{"compound": "Mg2CdZnO4", "space_group": "P4/mmm", "method": "r²SCAN", "bulk modulus B0 [GPa]": 165}
{"compound": "S", "space_group": "#152", "method": "PBE", "bulk modulus B0 [GPa]": 6, "expt.": "S (orthorhombic, Fddd): bulk modulus = 7.7 GPa"}
{"compound": "Ni3SO6", "space_group": "#146", "method": "PBEsol", "remark": "not the ground state", "bulk modulus B0 [GPa]": 170}
{"compound": "RuCoB2", "space_group": "P21/m", "method": "MACE-MPA-0 (machine-learned potential)", "remark": "doubtful: it relaxed to a cell whose proportions differ from the given one's by over 8%", "bulk modulus B0 [GPa]": 296}
{"compound": "GaAl3Sb2As2", "space_group": "Amm2", "method": "r2SCAN+D3(BJ)", "bulk modulus B0 [GPa]": 66}
{"compound": "PtPd3SiGe3", "space_group": "#6", "method": "SevenNet-l3i5 (machine-learned potential)", "bulk modulus B0 [GPa]": 125}
{"compound": "In2Ga3AlN6", "space_group": "#156", "method": "SevenNet-0 (machine-learned potential)", "bulk modulus B0 [GPa]": 162}
{"compound": "ScSbO4", "space_group": "#82", "method": "PBEsol", "bulk modulus B0 [GPa]": 8}
{"compound": "AuGaAl", "space_group": "#216", "system": "with the lattice vectors of CuGaAl", "method": "PBEsol", "bulk modulus B0 [GPa]": 227}
{"compound": "MnIr2NiAl4", "space_group": "#65", "method": "SevenNet-l3i5 (machine-learned potential)", "bulk modulus B0 [GPa]": 167}
{"compound": "Sc2InAlN4", "space_group": "P3m1", "method": "PET-OMat-S (machine-learned potential)", "bulk modulus B0 [GPa]": 140}
{"compound": "Ca2InSb", "space_group": "#38", "method": "PET-OMAD-S (machine-learned potential)", "bulk modulus B0 [GPa]": 38}
{"compound": "La2PbSnO6", "space_group": "#148", "method": "SevenNet-l3i5 (machine-learned potential)", "bulk modulus B0 [GPa]": 89}
{"compound": "Fe2Co4InSb", "space_group": "#166", "method": "PBE", "bulk modulus B0 [GPa]": 156}
{"compound": "LuSc3AlN5", "space_group": "R3m", "method": "MACE-MPA-0 (machine-learned potential)", "bulk modulus B0 [GPa]": 205}
{"compound": "ZnHg3Se4", "space_group": "P-43m", "method": "PET-OMat-S (machine-learned potential)", "bulk modulus B0 [GPa]": 45}
{"compound": "MoNiSi", "space_group": "F-43m", "method": "MACE-MPA-0 (machine-learned potential)", "bulk modulus B0 [GPa]": 196}
{"compound": "Zr", "space_group": "#225", "method": "MACE-MPA-0 (machine-learned potential)", "bulk modulus B0 [GPa]": 83, "expt.": "Zr (P63/mmc): bulk modulus = 89.2 GPa"}
{"compound": "Pt2Ga3Sn", "space_group": "#160", "method": "PET-MAD-S 1.6 (machine-learned potential)", "bulk modulus B0 [GPa]": 102}
{"compound": "CuGeO2", "space_group": "#129", "method": "rVV10", "bulk modulus B0 [GPa]": 46}
{"compound": "In3As2Sb", "space_group": "#156", "method": "PET-OMAD-S (machine-learned potential)", "bulk modulus B0 [GPa]": 47}
{"compound": "L10 PdNi", "method": "PET-OMat-S (machine-learned potential)", "bulk modulus B0 [GPa]": 175}
{"compound": "FePtGe2", "space_group": "P21", "method": "PET-OMat-S (machine-learned potential)", "bulk modulus B0 [GPa]": 117}
{"compound": "BaSrGe2O6", "space_group": "P4/mmm", "method": "MACE-MPA-0 (machine-learned potential)", "bulk modulus B0 [GPa]": 158}
{"compound": "rock-salt SnTe", "space_group": "Fm-3m", "method": "LDA", "bulk modulus B0 [GPa]": 51, "expt.": "bulk modulus = 45.7 GPa (cubic, single crystal, 80 K, from single-crystal elastic constants)"}
{"compound": "LaLuO3", "space_group": "#156", "method": "PBEsol", "bulk modulus B0 [GPa]": 136}
{"compound": "ScInN2", "space_group": "#156", "method": "PET-MAD-S 1.6 (machine-learned potential)", "bulk modulus B0 [GPa]": 133}
{"compound": "C15 Laves phase BaPd2", "space_group": "Fd-3m", "method": "MACE-MPA-0 (machine-learned potential)", "bulk modulus B0 [GPa]": 67}
{"compound": "Ni3AuSn2", "space_group": "#164", "method": "MACE-MPA-0 (machine-learned potential)", "bulk modulus B0 [GPa]": 137}
{"compound": "Mn6AlSi", "space_group": "#200", "method": "SevenNet-l3i5 (machine-learned potential)", "bulk modulus B0 [GPa]": 192}
{"compound": "YTlSSe", "space_group": "#160", "method": "MACE-MPA-0 (machine-learned potential)", "bulk modulus B0 [GPa]": 36}
{"compound": "Ta2O5", "space_group": "#59", "method": "r²SCAN", "bulk modulus B0 [GPa]": 216}